derived from the filling of voids (a learned potential's choice of filling) gives LiV2O4 in Fd-3m (element: Li) a capacity on filling it with Li of 149 mAh/g.